Computed values

1. InPd4BiSb2 (Imm2): r2SCAN density of states within about 0.4 eV of the Fermi level 0.436 states/eV per atom, shear modulus (Hill average) 27.22 GPa, Young's modulus (Hill average) 75.42 GPa, energy of mixing from InPd4Sb3 and InPd4Bi3 in the Imm2 structure 6.392 meV/atom, Poisson's ratio (Hill average) 0.385, longitudinal speed of sound in a polycrystal 3.844 km/s
2. ScIr2NiB (P4/mmm), neutral B antisite on the Ni site, 30-atom supercell, elemental reference states: PBEsol formation energy 0.22 eV
3. CdHg6Te7 (Cm), substitutional As on the Te site (site 6 of 7), 1 out of 21: r2SCAN substitution energy 0.97 eV
4. Y3N2 (R-3m), neutral C in an interstitial position, 35-atom host supercell, N-rich regime: HSE06 (remark: doubtful: it includes the strain energy of another functional's geometry) formation energy -0.78 eV
5. Pd2AuSnSb (P3m1), substitutional Pb on the Sn site, 1 out of 6: PBEsol density of states within about 0.4 eV of the Fermi level 0.399 states/eV per atom
6. Fe3Co4Al (P4/mmm): PBEsol lattice constant a 3.969 Å, lattice constant c 5.626 Å
7. Sc6FeZn5 (Immm), (001) surface plane, 20.6 Å slab: MACE-MPA-0 (machine-learned potential) surface energy 1.20 J/m2
8. LaTiAlGe2 (I-4m2), (100) surface plane, 10.2 Å slab: mBEEF work function 4.10 eV
9. Li2BaGeO4 (I-42m), (100) surface plane, 8.1 Å slab: SevenNet-0 (machine-learned potential) surface energy 0.78 J/m2
10. Y6CoSb2 (P-62m): r2SCAN volume 26.9 Å³/atom
11. BaMg2Si2 (I4/mmm), (100) surface, 13.8 Å film: r²SCAN+SOC density of states within about 0.2 eV of the Fermi level 0.217 states/eV per atom
12. La6Rh2CoAu (R3), neutral vacancy on the La sublattice (site 1 of 2), 30-atom supercell: WC density of states within about 0.4 eV of the Fermi level 0.821 states/eV per atom
13. Fe2RhPd (P4/mmm), substitutional Pt on the Pd site, 1 out of 8: PBEsol density of states within about 0.4 eV of the Fermi level 0.869 states/eV per atom, net spin moment of the cell 0.000 μB, largest spin moment on one atom 2.886 μB
14. Mg2NH (Fd-3m): LC-ωPBE median energy of the optical transitions 12.19 eV
15. Sn3Sb2As (I4/mmm), (001) surface plane, 17.9 Å slab: HSE12 (remark: doubtful: it includes the strain energy of another functional's geometry) surface energy 0.27 J/m2
16. h-TiAl2, substitutional Li on the Al site (site 1 of 3), 1 out of 24: r2SCAN lattice constant a 3.919 Å, lattice constant b 12.08 Å, lattice constant c 3.983 Å, mean distance from the doped site to its 12 nearest neighbours 2.798 Å, change in volume per atom -0.031 %
17. MnGaB (Cmmm), (110) surface plane, 5.5 Å slab: HSEsol computed band gap 0.00 eV
18. Pt2Ag (I4/mmm): HSE06 density of states within about 0.4 eV of the Fermi level 0.786 states/eV per atom
19. MnIr5 (P2/m): vdW-DF-C09 magnetic moment 0.31 μB/atom
20. Na2AuCoO4 (Amm2), (010) surface, 3.6 Å film: MACE-MPA-0 (machine-learned potential) (remark: not the ground state) surface energy 0.33 J/m2
21. Ca4Ag2Ga (R-3m): r2SCAN density of states within about 0.2 eV of the Fermi level 0.524 states/eV per atom
22. TiNi3Zn2 (P4/mmm), (101) surface plane, 10.5 Å slab: LDA (remark: doubtful: it includes the strain energy of another functional's geometry) surface energy 2.86 J/m2
23. A15 V3Pd: HSE06 formation energy -0.17 eV/atom
24. cubic boron arsenide, substitutional Cu on the B site, 1 out of 27: PBEsol+D3(BJ) (remark: doubtful: it includes the strain energy of another functional's geometry) substitution energy 2.25 eV